Computed values

[DFT (r2SCAN)] cubic PdZrBa2O6 (space group Fm-3m, cubic): mean high-frequency relative permittivity = 6.428, long-wavelength index of refraction (isotropic average) = 2.535, optical birefringence (extraordinary minus ordinary) = 0.000
[DFT (r2SCAN)] rhombohedral Al3GaBP5 (space group R3m, rhombohedral), on the lattice of GaAl3BAs5 (remark: without LO-TO splitting): highest-frequency Γ mode without LO–TO splitting = 665 cm-1
[DFT-PBEsol] hexagonal InNb4C2O (space group P-6m2, hexagonal): lowest zone-center optical phonon frequency (negative if imaginary) = 62.38 cm-1, basal-plane ρe-ph at 300 K = 26.32 micro-ohm cm, c-axis ρe-ph at 300 K = 148.9 micro-ohm cm, electron-phonon coupling strength λ = 0.678, electronic mean free path ℓ at 300 K = 3.815 nm
[PBEsol0] rhombohedral MgSrSe2 (space group R-3m, rhombohedral): calculated E_gap = 3.73 eV
[DFT (r2SCAN)] Na3Ag2AuF6 (space group C2/m), +0.8% biaxial strain in the (001) plane: lowest zone-center optical phonon frequency (negative if imaginary) = 38.45 cm-1, mean high-frequency relative permittivity = 3.175, long-wavelength index of refraction (isotropic average) = 1.782
[MACE-MPA-0 (machine-learned potential)] tetragonal AlGaK2O4 (space group I-4, tetragonal): lowest zone-center optical phonon frequency (negative if imaginary) = 79.66 cm-1
[DFT-PBEsol] orthorhombic Al3Nb2 (space group Fdd2, orthorhombic): electron-phonon coupling strength λ = 0.583, electronic mean free path ℓ at 300 K = 2.754 nm
[hybrid DFT (HSE06)] monoclinic Sn2BaTl2Te4 (space group C2/m, monoclinic), +3% uniaxial strain along [010]: calculated minimum direct band gap = 1.168 eV
[DFT-PBEsol] tetragonal Mn3Ge (space group I4/mmm, tetragonal), -1% biaxial strain in the (100) plane (remark: not the ground state; without LO-TO splitting): highest-frequency Γ mode without LO–TO splitting = 325 cm-1
[DFT-PBEsol] triclinic SnAgBr3 (space group P1, triclinic), on the lattice of AgSnCl3 (remark: without LO-TO splitting): highest-frequency Γ mode without LO–TO splitting = 186 cm-1
[r2SCAN+D3(BJ)] trigonal Mg2Ba2O2SeTe (space group P3m1, trigonal): electron effective mass m* = 0.30 m0
[DFT (r2SCAN)] SnPbInI7 (space group Cm): lowest zone-center optical phonon frequency (negative if imaginary) = 16.86 cm-1, mean high-frequency relative permittivity = 6.178, long-wavelength index of refraction (isotropic average) = 2.486
[HISS] tetragonal Mn2V (space group I4/mmm, tetragonal): lowest zone-center optical phonon frequency (negative if imaginary) = 229.3 cm-1
[DFT (r2SCAN)] triclinic CdAgKSeS (space group P-1, triclinic): mean high-frequency relative permittivity = 4.689, long-wavelength index of refraction (isotropic average) = 2.166
[DFT (LDA)] PdAuIn2 (space group P-3m1), +1.5% biaxial strain in the (0001) plane: electronic DOS in a window of about ±0.2 eV centered on the Fermi energy = 0.415 states/eV per atom, average Fermi velocity = 9.284 10⁵ m/s, E(ε) − E(0) = 4.522 meV per atom, ⟨σ∥⟩ (tension positive) = 2.449 GPa
[DFT-PBEsol] monoclinic BiSbSiO5 (space group Cm, monoclinic): transverse acoustic velocity vT in polycrystalline form = 2.650 km/s, Debye characteristic temperature from elastic data = 365.8 K